Formula, Case, Method, Remark, ΔE(triplet → singlet) excluding zero-point energy [eV]
gaseous Ir(N2)⁺, "triplet, cation of: (dinitrogen)iridium", ωB97M-V//ωB97X-D3(BJ), "the singlet is spin-contaminated, so the true gap is probably about twice this", 0.24
gaseous MoH2Cl2, name: dichlorodihydridomolybdenum, PBE0-D3(BJ)//ωB97X-D3(BJ), "the singlet is spin-contaminated, so the true gap is probably about twice this", 0.35